At the r²SCAN-D4//ωB97X-D3(BJ) level, the gas-phase dissociative electron attachment e⁻ + Os(OH)3 → Os(OH)2⁻ + OH (remark: not checked against measurements) shows a thermochemical threshold E_th(0 K) of 2.21 eV.
According to DFT-r2SCAN, an additional Cl atom in a-MoN (in one cell, at the highest saddle of the easiest endless path, with nearby atoms Mo 2.24, Mo 2.32, Mo 2.41, Mo 2.43, N 2.44, N 2.47, N 2.56 Å away) (remark: a learned potential made the glass; no mode is imaginary here, as the unstable one also moves the host) has a lowest of the three Cl vibrational frequencies with host atoms fixed of 281 cm-1, a frequency of the second-lowest of the three chlorine vibrational modes with the host held fixed of 344 cm-1 and an ω_max of the three Cl vibrational modes in the frozen-host approximation of 458 cm-1.
At the rev-vdW-DF2 level, Ni(CO)* → Ni* + CO* on the Al/Ni-terminated (110) surface of NiAl (remark: this method missed its lab check) shows an activation energy (E_a) relative to the adsorbed reactant state of 0.68 eV.
According to scalar-relativistic PBE0, the Ni–Mo pair (neutral atoms, isolated) (lowest electronic state found, head-on collision, vs. center-of-mass energy) (remark: not checked against measurements) has an internuclear separation at closest approach for E = 1000 eV of 0.602 angstrom and an internuclear separation at closest approach for E = 3000 eV of 0.424 angstrom.
According to r²SCAN+rVV10, adsorbed RuO4 on bare Cu(111) (molecular adsorption, coverage 1.14 nm⁻²) has an adsorbate net charge from Bader analysis of -1.92 e and an adsorbate-induced work-function shift, Δφ of 0.56 eV.
At the DFT-r2SCAN level, an In atom (bonded to 6 O; to 5 O without the defect; 2.60 Å from the defect) at interstitial H (charge -1; as a hydroxyl; nearest metals In at 2.6 Å, In at 2.6 Å, Ga at 2.7 Å, Zn at 2.8 Å and In at 3.1 Å) in amorphous phase of In-Ga-Zn-O with 3:1:2 cation stoichiometry (remark: not checked against measurements; a learned potential made the glass; it may ionize in a larger cell; metals trap two of the electrons, and in HSE06 such forms are almost never as stable as charge +1; without the cell's charged background, about 0.2 eV higher per unit of positive charge; with the core hole its sign may differ) shows an initial-state In 1s core-level binding energy shift relative to the In average in the defect-free film of -0.43 eV and an initial-state In 1s core-level binding energy shift relative to the same atom in the defect-free structure of -0.24 eV.
At the r²SCAN on r²SCAN+rVV10 cells level, amorphous HfO2 (remark: a learned potential made the glass) shows a static dielectric constant of 19.00 and an electronic dielectric constant of 4.43.
According to B2GP-PLYP-D3(BJ)//ωB97X-D3(BJ), the gas-phase dissociative ionization e⁻ + Zr(NCO)(OMe)3 → Zr(OMe)3⁺ + NCO + 2 e⁻ (remark: not checked against measurements) has a thermochemical threshold E_th(0 K) of 11.23 eV.
According to DFT-r2SCAN, N segregated at the Σ3 (112)[1-10] symmetric tilt grain boundary in fcc Ir (Γ = 1/0.72 atoms/nm²) (remark: not checked against measurements) has an E_seg^FS (interstitial site in bulk Ir → most stable site on either fracture surface, negative = bound) of -3.47 eV.
At the one-shot HSE06 on r²SCAN+rVV10 orbitals and geometries level, a free-standing (001) film of 6 cation layers cut from polar orthorhombic (Pca21) ZrO2 (polar axis c, with 1 × (O replaced by 2 Cl) on each face per 27 Å² cell, faces named by its polarization as cut) (remark: not checked against measurements; the film left that phase as it relaxed, and what it became depends on the search; rough, as the bare film leaves this phase) shows a reaction energy relative to the bare film per O replaced by 2 Cl, consuming HCl and releasing H2O (negative if favorable) of -0.841 eV.
According to DFT-HSE06, O at an interstitial site in low-density amorphous InGaZnO4, ρ = 4.75 g cm⁻³ (Fermi energy at E_C, chemical potential set by ½O2) (remark: a learned potential made the glass; not checked against measurements, and a related check on crystals missed) has a site-to-site variation (standard deviation) of ΔH_f for the defect with charge 0 of 0.20 eV and a site-to-site variation (standard deviation) of ΔH_f for the defect with charge -2 of 0.32 eV.
At the r²SCAN-D4/SMD//B3LYP-D4 level, Si–O bond scission in Si(OSiH3)(CH3)2-OSiH3, a molecular model of low-k organosilicate glass, via acidic hydrolysis with H3O⁺ in water (3 additional explicit water molecules, 1 M etchant, associative mechanism) (remark: this method missed its lab check; in ωB97M-V/SMD it lies below a neighboring minimum, so is no barrier from that side; probably too high, as the hydronium must stay beside the bond) shows a Gibbs free energy of TS2 (Si–O bond cleavage) relative to the separated reactants at 25 °C of 85.9 kJ/mol.
At the r²SCAN+rVV10 level, the reaction GaCl3(g) → GaCl2* + Cl* (dissociative adsorption) at two bonded surface atoms (bare Si and bare Si) on otherwise H-covered Si(110) (1.25 nm² cell) (remark: not checked against measurements) shows an overall reaction energy, from the separated reactants to the product of -2.85 eV.
According to HSE06 (partly with r²SCAN force constants) + T-matrix and Boltzmann transport, Mn on Ga's site in wurtzite GaN (P63mc) (charge -1, 5 unpaired electrons, no free-carrier scattering, 1e20 defects/cm³, averaged over directions) (remark: the same calculation in r2SCAN missed its lab check on dopants that give free carriers; the defect's scattering is probably a little low; leaves out scattering by the defect's spin or reorientation) has a lattice thermal conductivity at 300 K with a boundary scattering length of 20 nm of 19.1 W/m·K, a lattice thermal conductivity at 300 K with a boundary scattering length of 100 nm of 48.3 W/m·K and a lattice thermal conductivity at 300 K with a boundary scattering length of 1000 nm of 103 W/m·K.
According to CCSD(T)//ωB97X-D3(BJ), the ligand redistribution MoOF4(g) + AlH3(g) → MoH(O)F3(g) + AlH2F(g) (remark: not checked against measurements) has an enthalpy change of the reaction at 298 K of -83.3 kJ/mol.
According to r²SCAN-D4//ωB97X-D3(BJ), the reaction ReO2H(g) + e⁻ → Re(O)H⁺(g) + O(g) + 2e⁻ (remark: not checked against measurements; a ground state's spin is unsure) has a thermochemical threshold E_th(0 K) of 15.71 eV.
According to DFT-r2SCAN, ZnO (hexagonal, P63mc) with 6.25% Hf occupancy on the Zn site (2.6×10²¹ cm⁻³) (periodically repeated neutral dopants, lattice constants fixed at the undoped r2SCAN values) (remark: not checked against measurements) has an average linear lattice strain if the cell were allowed to relax of 1.214 %, a strain along the c axis if the cell were allowed to relax of 0.579 %, a stress-free strain perpendicular to c of 1.531 %, a (Δa/a)/N_dopant of 4.59 Å3 and a theoretical bandgap variation arising from impurity-induced lattice strain alone of -0.042 eV.
According to ωB97M-V//ωB97X-D3(BJ), dissociative electron capture by gaseous C3H6 to give CH3CCH2 + H⁻ (parent molecule: propene) (remark: not checked against measurements) has a thermochemical threshold E_th(0 K) of 3.80 eV.
According to r²SCAN+rVV10, thiophene adsorbed on amorphous SiO2 with 2.1 OSiMe3 and 2.1 OH per nm² (molecular adsorption, coverage 0.69 nm⁻²) (remark: one small patch, and a learned potential made the glass; the surface is metastable, as it has a lower form) has a shortest nonbonded S···O distance between adsorbate S and surface O of 3.31 angstrom.
According to RPBE//r²SCAN+rVV10, the reaction O-Hf(NEtMe)3* + H2O → O-Hf(NEtMe)2(OH)* + HNEtMe (co-reactant's ligand exchange; following O-H* + Hf(NEtMe)4 → O-Hf(NEtMe)3* + HNEtMe; the grafted Hf is bonded to one O and one OH of the surface) on hydroxylated hexagonal La2O3(0001) (10.0 OH nm⁻²) (cell cross-section 1.20 nm² parallel to the surface) (remark: r2SCAN+rVV10 missed its lab check on barriers; the barrier may be largely the molecule's release from another site) has a transition-state energy relative to the adsorbed state of 0.44 eV, a saddle-point energy relative to the separated reactants of 0.19 eV, a reverse activation energy from the adsorbed products of 0.64 eV and a maximum uphill energy along the full pathway through desorption, from any state to any later one of 0.44 eV.
At the rev-vdW-DF2 level, CFCCHC(CF2)O on Al-terminated θ-CuAl2(001) (remark: this method missed its lab check) shows an E_form using H2O, CH4, HF and H2 gases as references of 7.16 eV.
According to ωB97X-D3(BJ), gaseous GaMeEt⁻ (singlet, anion of: ethyl(methyl)gallium) has a Ga partial atomic charge (Hirshfeld) of -0.19 e, a Hirshfeld fragment charge of the CH3 ligand of -0.39 e and a charge on the ethyl moiety from Hirshfeld population analysis of -0.42 e.
At the ωB97M-V//ωB97X-D3(BJ) level, the gas-phase dissociative electron attachment e⁻ + GaMe2(NCO) → GaMe2⁻ + NCO (remark: not checked against measurements) shows a thermochemical threshold E_th(0 K) of 3.69 eV.
According to HSE06 on r²SCAN geometries, a Zn atom (neighbours O at 1.86, 1.93 and 1.96 Å; nearest metal Zn at 2.85 Å; 3.99 Å from the defect) at interstitial H (charge +1; as a hydroxyl; nearest metals Zn at 2.3 Å, Zn at 2.4 Å, Zn at 2.4 Å, Zn at 2.5 Å and Zn at 2.9 Å) in amorphous In-Zn oxide (In:Zn = 1:5) (remark: such values missed their lab check; a learned potential made the glass; includes a lasting rearrangement of the glass) has a zinc-67 quadrupolar coupling C_Q of 50.8 MHz and an EFG asymmetry parameter η of 0.43.